| Crystal | Symmetry | Case | Functional | Remark | Result |
|---|---|---|---|---|---|
| AlCuMg3PdY3 | P3, #143 | neutral palladium-on-yttrium antisite defect, 27-atom simulation cell | r2SCAN | - | density of states within about 0.4 eV of the Fermi energy 0.651 states/eV per atom |
| Hf2IrMn | Fm-3m, #225 | - | r2SCAN | doubtful | density of states within about 0.4 eV of the Fermi energy 0.212 states/eV per atom |
| Se4Ta7Y | Amm2, #38 | middle one of the dopant pairs | r2SCAN | doubtful: it includes the strain energy of another functional's geometry | binding energy E_b of the defect pair (negative for attraction) 0.127 eV |
| Pb7S2Te5 | P-1, #2 | sodium-on-lead substitution (next to 6 Te), 1/14 substitution | optB88-vdW | doubtful: it includes the strain energy of another functional's geometry | substitutional energy -0.4 eV |
| NbPd6Zn | P4/mmm, #123 | - | HSE06 | - | density of states within about 0.4 eV of the Fermi energy 0.280 states/eV per atom |
| CaCuP2 | Cmcm | - | MACE-MPA-0 (machine-learned potential) | without LO-TO splitting | highest Γ-point phonon frequency 264 cm-1 |
| O8Pd3Zn2 | C2/m, #12 | neutral palladium interstitial, 26-site supercell, all Δμ = 0 relative to the elemental phases | PBEsol | - | energy of formation 2.3 eV |
| (0 1 0)-oriented C3La2MoW surface | Cm, #8 | film thickness 6.8 Å | HISS | - | calculated E_gap 0.0 eV |
| InGa3Se4 | Pmm2 | Sb substituting for Se (site 2 of 4), 1 in 16 | HSE06+D3(BJ) | - | calculated energy separation between the highest filled and lowest empty states 0.000 eV |
| Hf3Fe2Cu | P4/mmm | - | SevenNet-0 (machine-learned potential) | - | G_H 13.58 GPa; isotropic Young's modulus in the Voigt–Reuss–Hill (VRH) scheme 39.49 GPa; second-order elastic constant C11 185.1 GPa; second-order elastic constant C12 129.5 GPa; second-order elastic constant C13 123.9 GPa; second-order elastic constant C33 167.1 GPa |
| (11-20)-oriented AsGa2InN2 surface | P3m1, #156 | film thickness 7.1 Å | HSE06 | - | calculated E_gap 1.2 eV |
| Ga5PtU | P4/mmm, #123 | aluminum-on-gallium substitution (12-fold site), 10% Al doping | PBEsol | not the ground state | a 4.298 angstrom; unit cell dimension c 6.712 angstrom; average distance from the dopant site to its 12 nearest neighbors 2.945 angstrom; change in average atomic volume -0.009 % |
| Ag2HgGeS2Se2 | Fmm2 | (110) surface, 8.6 Å film | PBEsol | - | E_vac − E_CBM 5.0 eV |
| (1 1 0)-oriented AgSn surface | I4/m, #87 | film thickness 15.0 Å | PBEsol | - | work function Φ 4.2 eV |
| Sr3Al2P4 | C2/c | Ge substituting for P (site 1 of 2), 1 in 16 | AK13 | - | calculated energy separation between the highest filled and lowest empty states 1.605 eV |
| Cl6KLiMn | P312, #149 | - | HSE06 | - | maximum site-projected spin moment 3.235 Bohr magnetons |
| (0 0 1)-oriented perovskite barium hafnium sulfide surface | - | film thickness 6.9 Å | PBEsol | doubtful: the cells may differ in a second way, such as a distortion that only some of them made, so their differences needn't come from the stated change | E_vac − E_CBM 4.2 eV |
| PbMn2Br6 | - | Te substituting for Br (next to 3 Mn) in a sheet, 1 in 18 | PBEsol | - | work function Φ 5.3 eV |
| RuZr | Cmcm, #63 | - | rVV10 | - | calculated E_gap 0.0 eV |
| (1 1 0)-oriented HfN4NbZr2 surface | P4/mmm, #123 | film thickness 6.7 Å | HSE03 | - | work function Φ 2.2 eV |
| (1 0 0)-oriented NbSn2 surface | I4/mmm, #139 | film thickness 3.6 Å | r2SCAN | - | average nearest-neighbour interatomic distance 2.929 angstrom; z_max − z_min of the slab's atomic positions 2.308 angstrom; minimum distance between any two atoms 2.929 angstrom |
| (1 1 0)-oriented BiIn2P surface | I-42d, #122 | film thickness 8.9 Å | WC | doubtful: it includes the strain energy of another functional's geometry | surface energy 0.5 J/m^2 |
| As3Ga2In2P | C2, #5 | silicon-on-phosphorus substitution, 1/4 substitution | r2SCAN | - | a 13.04 angstrom; b-axis length 5.841 angstrom; unit cell dimension c 5.838 angstrom; average distance from the dopant site to its 4 nearest neighbors 2.483 angstrom; change in average atomic volume 0.496 % |
| wolframite-type nickel(II) tungstate | - | arsenic-on-oxygen substitution (next to 2 Ni and 1 W), 1/16 substitution | r2SCAN+rVV10 | not the ground state | total spin magnetic moment of the cell 7 Bohr magnetons; maximum site-projected spin moment 1.695 Bohr magnetons |